Calculated properties

formula & case & functional & remark & core-level Si 2p3/2 binding-energy shift (relative to Si bonded to 3 O and C in gaseous SiPh(OMe)3) [eV] \\
\hline
α-cristobalite SiO2(101) with 4.9 single silanols per nm² & Si atom (in C7H9O2Si; bonded to 2 O and C, and to O of the surface) of the adsorbed product of the step O-SiPh(OMe)2* + H2O → O-SiPh(OH)(OMe)* + MeOH (earlier: SiPh(OMe)3 binds at O-H and loses OMe as MeOH), coverage 0.61 per nm² & HSE06 ΔSCF on r2SCAN+rVV10 geometries & not checked against measurements; the product may have lower forms & 0.59 \\